Computed values

Task: estimate the r²SCAN result for the recoil ejection of HfF2 from the surface of hydroxylated monoclinic HfO₂(-111) surface carrying 2.3 terminal and 2.3 bridging OH per nm², modified by F substitution of OH at 3.1 per nm² (kick along the outward normal to the group HfF2 as a whole with ligands that it shared with its neighbours, which has 5 Hf-O and 1 F-Hf bonds to the surface and whose Hf lies 1.85 Å below the highest atom, 1.31 nm² cell at 0 K) (remark: not checked against measurements).
Answer: unrelaxed removal energy of neutral HfF₂ (all atoms fixed) 17.84 eV